With PBEsol, we obtain for hexagonal molybdenum phosphide (at 4.5 GPa) a volumetric change of -1.849 %.